First-principles data

r2SCAN+rVV10 gives a Ga atom (bonded to 3 Cl, and to 3 O of the surface) of intact adsorbed GaCl3 on bare alpha-Al2O3 (0001) (θ = 0.73 nm⁻²) a bond length Ga-Cl of 2.39 Å, a bond length Ga-O (to the surface) of 1.98 Å and a height above the adsorbate-free surface's top heavy atom of 1.2 Å.